* 3C-carborundum, O–vacancy defect pair (O(C)–V(C)), 3C polytype, charge +1, spin 1/2, about Cs symmetry, nucleus: Si with 3 C at 1.87 to 1.91 Å and 1 Si at 2.63 Å, with the most spin, mean of 2 alike: r2SCAN on HSE06 geometries (remark: the isotropic part lacks core polarization) A_iso(²⁹Si) -231 MHz, A_dip(²⁹Si) (A∥ = A_iso + 2A_dip) -28.8 MHz
* elemental silicon, Ag substitutional, charge -2, spin 1/2, about C1 symmetry, nucleus: Si with 4 Si at 2.36 to 2.37 Å, 5.84 Å from the atom with the most spin: r2SCAN on HSE06 geometries (remark: rough, as it's sensitive to the k-mesh; the isotropic part lacks core polarization) A_iso(²⁹Si) -22.7 MHz, A_dip(²⁹Si) (A∥ = A_iso + 2A_dip) -3.42 MHz
* β-trisilicon tetranitride, substitutional O impurity at the N site, charge -2, spin 1/2, on the N site with 3 Si at a mean 1.74 Å, about C1 symmetry, nucleus: Si with 4 N at 1.73 to 1.74 Å, 3.1 Å from the atom with the most spin: DD-PBE0 on HSE06 geometries (remark: this charge is never the stable one; the isotropic part lacks core polarization) A_iso(²⁹Si) -58.6 MHz, A_dip(²⁹Si) (A∥ = A_iso + 2A_dip) -3.06 MHz
* sinoite (disilicon dinitride oxide), substitutional Fe impurity at the Si site, charge 0, spin 2, about C1 symmetry, nucleus: Si with 1 O at 1.62 Å and 3 N at 1.71 to 1.73 Å, 2.98 Å from the atom with the most spin: DD-PBE0 on HSE06 geometries (remark: the isotropic part lacks core polarization) A_iso(²⁹Si) -6.00 MHz, A_dip(²⁹Si) (A∥ = A_iso + 2A_dip) -0.72 MHz
* alpha-quartz silicon(IV) oxide (space group P3221), O–O defect pair (O(i)–O(i)), charge -1, spin 1/2, about C1 symmetry, nucleus: Si with 4 O at 1.59 to 1.63 Å, 3.21 Å from the atom with the most spin: HSE06 hybrid DFT (remark: the isotropic part lacks core polarization) A_iso(²⁹Si) -0.03 MHz, A_dip(²⁹Si) (A∥ = A_iso + 2A_dip) -0.53 MHz
* zincblende SiGe, vacancy–H defect pair (V(Si)–H(i)), an ordered alloy, charge -2, spin 1/2, about Cs symmetry, nucleus: Si with 4 Ge at 2.40 to 2.43 Å, 4.47 Å from the atom with the most spin, mean of 2 alike: PBEsol on HSE06 geometries (remark: rough, as it's sensitive to the k-mesh; the isotropic part lacks core polarization) A_iso(²⁹Si) -6.19 MHz, A_dip(²⁹Si) (A∥ = A_iso + 2A_dip) -1.67 MHz